We ran r2SCAN on rhombohedral ZnInHfN3 [R3m] and found that its D_calc is 9.01 g/cm3, its formation energy ΔEcp relative to the most competing phases is 82 meV per atom and its energy of cohesion is 4.83 eV atom⁻¹.
We ran r2SCAN+rVV10 on LaSbTe3 [P2/c] and found that its net magnetic moment μ is 0.00 μ_B/atom.
When orthorhombic CuFe2GeC2O4F12 [Pmna] is calculated with r2SCAN+rVV10 (remark: the magnetic order is undecided), the net magnetic moment μ is 0.05 μ_B/atom.
We ran r2SCAN on the (11-2) surface of K4AgTeS2 [C2] (remark: may be polar) and found that its surface formation energy is 0.27 J/m².
When orthorhombic Sc2MnFeRu2 [Ama2] is calculated with r2SCAN, the cell volume per atom is 15.8 A^3/atom.
When Hf4S5 [P63/mmc] is calculated with r2SCAN+rVV10, the enthalpy of formation is -1.65 eV atom⁻¹.
We ran r2SCAN+U on rhombohedral NaMnAlO3 [R3m] and found that its largest site-resolved magnetic moment is 3.80 Bohr magnetons, its μ_0M_s is 0.00 T and its ferromagnetic stabilization energy relative to the lowest competing magnetic order is -299 meV per magnetic atom.
When hexagonal Ba2NdTi3H3O6 [P6_3/mmc] is calculated with r2SCAN, the elastic shear modulus is 59 GPa and the Young's modulus is 155 GPa.
We ran r2SCAN on orthorhombic V9Fe4B2 [Cmmm] and found that its enthalpy of formation is -0.28 eV atom⁻¹.
We ran r2SCAN on tetragonal Rb3K(BF4)4 [P-4m2] and found that its net magnetic moment μ is 0.00 μ_B/atom.
When CsCl-type RhZn is calculated with r2SCAN, the compression modulus is 196 GPa.
We ran r2SCAN on monoclinic Li3In2Se4F [Cm] and found that its D_calc is 4.24 g/cm3, its formation energy ΔEcp relative to the most competing phases is 22 meV per atom and its energy of cohesion is 3.50 eV atom⁻¹.